First-principles data

Ce1 Ge2 In1 La1 (Cmmm, no. 65) / DFT (PBEsol) / Ce–neighbour distance averaged over the 15 closest atoms: 3.457 Å
Al7 Co8 W1 (Fd-3m, no. 227), distant pair / EAM (force field) / pair binding energy (negative = bound): 0.034 eV
Ca2 Mg1 N4 W1 (Pmn2$_1$, no. 31) / DFT (PBEsol) / calculated E$_g$^dir: 2.744 eV
Cs2CaCd2Te4 (P-1), Rb substituting for Cs, 1 in 8 / MACE-MPA-0 (machine-learned potential) / substitution energy E$_{sub}$: 0.13 eV